Calculated properties

Q: What does PBE give for BaIn3 (Pm-3m)?
A: The crystallographic density Dx is 6.29 g/cm3, the energy above the convex hull of competing phases is 144 meV atom⁻¹, the cohesive energy of the solid is 2.48 eV atom⁻¹ and the electronic density of states at the Fermi level N(EF) is 0.65 per eV per atom.

Task: estimate the r²SCAN result for orthorhombic Nb2V3Ga (Amm2).
Answer: average volume per atom 15.2 Å³ per atom

Task: estimate the r²SCAN result for trigonal CsAg3O2 (P-3m1).
Answer: net magnetic moment μ 0.00 Bohr magnetons per atom

Task: estimate the PBEsol result for triclinic NaLiCu2O4 (P-1).
Answer: net magnetic moment μ 0.00 Bohr magnetons per atom

Task: estimate the r²SCAN result for Ca2Pt3O8 (R-3m).
Answer: ΔEf -1.54 eV atom⁻¹

Q: What does r²SCAN+rVV10 give for Tl2I3Br (P4/nmm)?
A: The low-frequency dielectric constant is 19.5.

Q: What does PBEsol give for tetragonal ZrTi3As2 (I4/mmm)?
A: The average volume per atom is 16.4 Å³ per atom.

Q: What does HSE06 give for rhombohedral KLaO2 (R-3m)?
A: The net magnetic moment μ is 0.00 Bohr magnetons per atom.

Q: What does r²SCAN give for LiTiNbN3 (Imm2)?
A: The net magnetic moment μ is 0.00 Bohr magnetons per atom.

Q: What does r²SCAN+rVV10 give for β-sodium gallate?
A: The net magnetic moment μ is 0.00 Bohr magnetons per atom.

Q: What does r²SCAN give for monoclinic Ca2HfTiO6 (P2_1/c)?
A: The net magnetic moment μ is 0.00 Bohr magnetons per atom.

Task: estimate the r²SCAN result for rhombohedral CaLa3C6 (R3c).
Answer: ΔEf -0.22 eV atom⁻¹